1. tetragonal Sc2PN (P4/mmm): DFT-HSE06 (remark: doubtful: it includes the strain energy of another functional's geometry) mixing enthalpy with respect to Fm-3m ScN and Fm-3m ScP 442.0 meV per atom